Simulation summary

BaZnGeSb2 [P-6m2] was studied in r2SCAN meta-GGA, where its formation energy equals -0.37 eV per atom.
Within GGA-PBE, Mn6FeCu [Pm-3] (remark: doubtful) is found to have a density of 8.614 g/cm³, a mean distance to the nearest neighbour of 2.272 Å, a lattice constant a of 4.424 Å and a mean distance from the Cu site to its 12 nearest neighbours of 2.474 Å.
β-silicon nitride [P63/m] (+1.5% biaxial strain in the (0001) plane) was studied in HSE06@PBE, where its computed band gap equals 5.82 eV. Experiment gives unstrained Si3N4 (amorphous) a band gap of 5.0 eV (298 K).
Within GGA-PBEsol, InB2N3 [P3m1] is found to have a bulk modulus of 232 GPa.